Calculations on the (F_O + S_O) complex in monoclinic hafnia (charge 0, spin 1/2, on the O site with 3 Hf at a mean 2.08 Å and the O site with 3 Hf at a mean 2.08 Å, about C1 symmetry, nucleus: S with 4 Hf at 2.40 to 3.03 Å, 1 F at 2.63 Å and 2 O at 2.73 to 2.75 Å, part of the defect, 2.4 Å from the atom with the most spin) with DD-PBE0 on HSE06 geometries (remark: this charge is never the stable one; the isotropic part lacks core polarization) yield an isotropic ³³S hyperfine constant of -3.87 MHz and a ³³S anisotropic hf interaction constant b (A_parallel = a_iso + 2b) of 0.43 MHz.

With DD-PBE0 on HSE06 geometries, we obtain for the (S_N + v_N) complex in w-aluminum nitride (charge +1, spin 1/2, about C1 symmetry, nucleus: S with 4 Al at 2.21 to 2.27 Å, part of the defect, 2.27 Å from the atom with the most spin) (remark: the isotropic part lacks core polarization) an isotropic ³³S hyperfine constant of 2.12 MHz and a ³³S anisotropic hf interaction constant b (A_parallel = a_iso + 2b) of 0.11 MHz.

With r²SCAN on HSE06 geometries, we obtain for Bi on Si's site next to S on Si's site in diamond cubic Si [Fd-3m] (charge 0, spin 1/2, about Cs symmetry, nucleus: S with 3 Si at 2.30 to 2.33 Å, part of the defect, 2.33 Å from the atom with the most spin) (remark: probably depends on the cell's size; the isotropic part lacks core polarization) an isotropic ³³S hyperfine constant of 143 MHz and a ³³S anisotropic hf interaction constant b (A_parallel = a_iso + 2b) of 3.35 MHz.